Sb substituting for Si (site 1 of 3) in Ge3Si in P3 (11.1% Sb) was studied in DFT-r2SCAN, where its unit cell dimension a equals 6.886 Å, its cell length c equals 6.573 Å, its ⟨d⟩ from the doped site to its 4 NNs equals 2.614 Å and its relative variation of the volume per atom equals 2.081 %.

A (10-10) slab of InPdTi in P-62m, #189 (4.4 Å slab) was studied in vdW-DF, where its vacuum work function equals 4.0 eV.

Within DFT-PBEsol, a (100) slab of AuCuGe2Sr in I-4m2, #119 (6.5 Å slab) is found to have a vacuum work function of 3.9 eV.

Within DFT-r2SCAN, AlFeRuTi in F-43m, #216 is found to have a net spin moment of 0.2 μB per atom.

Sb_Ge⁰ in GeHf2Sb in P63/mmc, #194 (supercell size: 32 atoms) was studied in DFT-HSE06, where its density of states within about 0.4 eV of the Fermi energy equals 0.375 states/eV per atom.

Bi_Si (next to 3 Co, 5 Hf and 1 Si) in CoHf2Si2 in C2/m, #12 (1 out of 12) was studied in DFT-HSE06, where its density of states within about 0.4 eV of the Fermi energy equals 0.386 states/eV per atom.

Within DFT-PBEsol, AgInS2O8 in C2/m is found to have a V/N of 14 Å^3/atom.

CuPt9Zn2 in P4/mmm, #123 was studied in vdW-DF2, where its density of states within about 0.4 eV of the Fermi energy equals 0.772 states/eV per atom.

Within DFT-PBEsol, AlN2RuTi4 in P-6m2, #187 is found to have a density of states within about 0.2 eV of the Fermi energy of 0.576 states/eV per atom, a G_Hill of 69.34 GPa, a Hill-averaged Young's modulus of 186.3 GPa, a C11 of 379.9 GPa, a C12 of 107.7 GPa and a C13 of 108.7 GPa.

Within mBJ, GeMg2O4 in I41/amd, #141 is found to have a computed largest gap near E_F of 5.573 eV and a computed gap between the highest occupied and lowest unoccupied levels of 5.573 eV. Measurements on GeMg2O4 (spinel, Fd-3m) find an optical gap of 5.1 eV (film, spectroscopic ellipsometry).

The (100) surface of CuNiO2 in C2/m (4.8 Å film) was studied in r²SCAN+rVV10 (remark: doubtful), where its maximum local spin moment equals 1.531 Bohr magnetons.

Within DFT-HSE06, Ge_As (next to 4 Al) in Al3As3GaP in Amm2, #38 (1 out of 18) is found to have a computed largest gap near E_F of 1.718 eV and a computed gap between the highest occupied and lowest unoccupied levels of 0.000 eV.

A (001) slab of Pt2Rh in I41/amd, #141 (11.6 Å slab) was studied in DFT-PBEsol, where its vacuum work function equals 5.5 eV.

Within DFT-HSE06, L12 Ir3Ta is found to have a density of states within about 0.4 eV of the Fermi energy of 0.222 states/eV per atom.

Within HSEsol, a (100) slab of HgMg2Se4Zn in I-42m, #121 (5.9 Å slab) is found to have an EA of 4.9 eV.

Within DFT-HSE06, the (11-20) surface of ZnInAsTe in R3m (10.7 Å film) is found to have a computed bandgap energy of 1.5 eV.

Within DFT-PBEsol, Mn_Al in AlCV2 MAX phase in P63/mmc, #194 (1 out of 8) is found to have a unit cell dimension a of 2.871 Å, a cell length c of 13.05 Å, a ⟨d⟩ from the doped site to its 12 NNs of 2.794 Å and a relative variation of the volume per atom of -0.392 %.

Nb2O8RuW in Cmmm, #65 was studied in DFT-PBEsol, where its formation energy equals -2.1 eV atom⁻¹.

Nb_Sn in pyrochlore La2O7Sn2 (1 out of 8) was studied in GW (G₀W₀@r²SCAN), where its computed largest gap near E_F equals 3.207 eV and its computed gap between the highest occupied and lowest unoccupied levels equals 1.278 eV. Experimentally, undoped La2O7Sn2 (pyrochlore, Fd-3m) has a band gap of 4.5 eV.

Within r²SCAN+SOC, In_Zn (8-fold site) in Ca4SnZn3 in R-3m, #166 (1 out of 12) is found to have a density of states within about 0.4 eV of the Fermi energy of 0.522 states/eV per atom.

Within PET-OMat-S (machine-learned potential), V_Ga⁰ (next to 3 P and 1 Sb) in AsGa4P2Sb in Pm, #6 (supercell size: 32 atoms, reference: pure elements) is found to have a defect formation enthalpy ΔH_f of 2.5 eV.

Sc_Pd⁰ (13-fold site) in Pd6ScSn2 in P-62m, #189 (supercell size: 27 atoms, reference: pure elements) was studied in MACE-MPA-0 (machine-learned potential), where its defect formation enthalpy ΔH_f equals -0.7 eV.

Within DFT-PBEsol, AlGa3P2Sb2 in Pm, #6 is found to have a polycrystalline longitudinal sound velocity of 4.947 km s⁻¹, a polycrystalline transverse sound velocity of 2.811 km s⁻¹ and a Debye temperature from elastic wave velocities of 322.4 K.

Cu2Sn2P3Sb in C2 was studied in DFT-r2SCAN, where its V/N equals 23 Å^3/atom.